Computed values

According to r2SCAN, TaWN2 (P-6m2, hexagonal) (-3.6% biaxial strain in the (0001) plane) (remark: without LO-TO splitting) has a highest zone-center phonon of 554 cm-1.
At the PET-OMat-S (machine-learned potential) level, Pb4CdSe2Te3 (R3m, rhombohedral) (remark: without LO-TO splitting) shows a highest zone-center phonon of 147 cm-1.
At the PET-OMat-S (machine-learned potential) level, In2Al3N4Sb (Imm2) (remark: without LO-TO splitting) shows a highest zone-center phonon of 688 cm-1.
According to SevenNet-l3i5 (machine-learned potential), Nb5CuAl4 (P4/mmm, tetragonal) (remark: without LO-TO splitting) has a highest zone-center phonon of 324 cm-1.
At the PET-OMAD-S (machine-learned potential) level, Ti5W4Ir (P4/mmm) (remark: without LO-TO splitting) shows a highest zone-center phonon of 303 cm-1.
According to PET-OMAD-S (machine-learned potential), Mg2Zn3S4Se (Imm2, orthorhombic) (remark: without LO-TO splitting) has a highest zone-center phonon of 404 cm-1.
According to PBEsol, La4RuNi3 (Pmm2, orthorhombic) (remark: without LO-TO splitting) has a highest zone-center phonon of 151 cm-1.
According to MACE-MPA-0 (machine-learned potential), Co2Cu4AgNi (Pmm2, orthorhombic) (remark: without LO-TO splitting) has a highest zone-center phonon of 240 cm-1.
According to PBEsol, RbKHgTe (F-43m, cubic) (remark: without LO-TO splitting) has a highest zone-center phonon of 103 cm-1.
At the PET-OMAD-S (machine-learned potential) level, Be2Sn2P3As (C2, monoclinic) (remark: without LO-TO splitting) shows a highest zone-center phonon of 586 cm-1.
According to SevenNet-0 (machine-learned potential), La4Ni8AgPtSb6 (I-42m, tetragonal) (remark: without LO-TO splitting) has a highest zone-center phonon of 231 cm-1.
According to optB88-vdW, LiNbRhAl (F-43m, cubic) (remark: without LO-TO splitting) has a highest zone-center phonon of 440 cm-1.